Computed values

F₅PbTi in C2/c / r2SCAN+U shifted to the HSE06 gap / refractive index at 589 nm (at 3° from c) 1.60 / refractive index at 589 nm (along b) 1.60 / refractive index at 589 nm (nearly perpendicular to the bc plane) 1.63